CoSbS in #198 / derived from AMSET without the carriers' screening of phonons (r2SCAN's bands fitted to HSE06's, with spin-orbit coupling), and from the phonons' Boltzmann equation (r2SCAN+rVV10) / peak figure of merit with electrons at 600 K for the lattice scaled from 300 K: 0.447
Cu2Sr5O8 in #139 / derived from AMSET without the carriers' screening of phonons (r2SCAN's bands fitted to HSE06's, with spin-orbit coupling), and from the phonons' Boltzmann equation (r2SCAN+U) / peak figure of merit with electrons at 600 K for the lattice scaled from 300 K: 0.054
ZnBa2S3 in #62 / derived from AMSET without the carriers' screening of phonons (r2SCAN's bands fitted to HSE06's, with spin-orbit coupling), and from the phonons' Boltzmann equation (r2SCAN+rVV10) / peak figure of merit with electrons at 600 K for the lattice scaled from 300 K: 0.133
ZnMg8N6 in #193 / derived from AMSET without the carriers' screening of phonons (r2SCAN's bands fitted to HSE06's, with spin-orbit coupling), and from the phonons' Boltzmann equation (r2SCAN) / peak figure of merit with electrons at 600 K for the lattice scaled from 300 K: 0.0412
monoclinic Cu2SiS3 in #9 / derived from AMSET without the carriers' screening of phonons (r2SCAN's bands fitted to HSE06's, with spin-orbit coupling), and from the phonons' Boltzmann equation (r2SCAN+rVV10) / peak figure of merit with electrons at 600 K for the lattice scaled from 300 K: 0.231
CdAg2SiTeS3 in #8 / derived from AMSET without the carriers' screening of phonons (r2SCAN's bands fitted to HSE06's, with spin-orbit coupling), and from the phonons' Boltzmann equation (r2SCAN) / peak figure of merit with electrons at 600 K for the lattice scaled from 300 K: 0.56
Hg2MgTe3 in #44, temperature: 300 / derived from AMSET without the carriers' screening of phonons (r2SCAN's bands fitted to HSE06's, with spin-orbit coupling), and from the phonons' Boltzmann equation (r2SCAN+rVV10) / peak figure of merit with electrons at 600 K for the lattice scaled from 300 K: 0.525
Cu3RbSe2 in #164 / derived from AMSET without the carriers' screening of phonons (r2SCAN's bands fitted to HSE06's, with spin-orbit coupling), and from the phonons' Boltzmann equation (r2SCAN) / peak figure of merit with electrons at 600 K for the lattice scaled from 300 K: 0.515
Ca2AsI in #166 / derived from AMSET without the carriers' screening of phonons (r2SCAN's bands fitted to HSE06's, with spin-orbit coupling), and from the phonons' Boltzmann equation (r2SCAN) / peak figure of merit with electrons at 600 K for the lattice scaled from 300 K: 0.398
InZnLiF6 in #150 / derived from AMSET without the carriers' screening of phonons (r2SCAN's bands fitted to HSE06's, with spin-orbit coupling), and from the phonons' Boltzmann equation (r2SCAN) / peak figure of merit with electrons at 600 K for the lattice scaled from 300 K: 0.055
wurtzite-stannite MgCu2SiSe4 / derived from AMSET without the carriers' screening of phonons (r2SCAN's bands fitted to HSE06's, with spin-orbit coupling), and from the phonons' Boltzmann equation (r2SCAN) / peak figure of merit with electrons at 600 K for the lattice scaled from 300 K: 0.19
Ag2CdGeS4 in Pna21 / derived from AMSET without the carriers' screening of phonons (r2SCAN's bands fitted to HSE06's, with spin-orbit coupling), and from the phonons' Boltzmann equation (r2SCAN) / peak figure of merit with electrons at 600 K for the lattice scaled from 300 K: 0.55
GaCuSeS in #9, temperature: 300 / derived from AMSET without the carriers' screening of phonons (r2SCAN's bands fitted to HSE06's, with spin-orbit coupling), and from the phonons' Boltzmann equation (r2SCAN) / peak figure of merit with electrons at 600 K for the lattice scaled from 300 K: 0.109
Li3P in #194 / derived from AMSET without the carriers' screening of phonons (r2SCAN's bands fitted to HSE06's, with spin-orbit coupling), and from the phonons' Boltzmann equation (r2SCAN+rVV10) / peak figure of merit with electrons at 600 K for the lattice scaled from 300 K: 0.2036
defect chalcopyrite Ga2HgS4 / derived from AMSET without the carriers' screening of phonons (r2SCAN's bands fitted to HSE06's, with spin-orbit coupling), and from the phonons' Boltzmann equation (r2SCAN) / peak figure of merit with electrons at 600 K for the lattice scaled from 300 K: 0.144
GaInAg2S4 in #82 / derived from AMSET without the carriers' screening of phonons (r2SCAN's bands fitted to HSE06's, with spin-orbit coupling), and from the phonons' Boltzmann equation (r2SCAN) / peak figure of merit with electrons at 600 K for the lattice scaled from 300 K: 0.474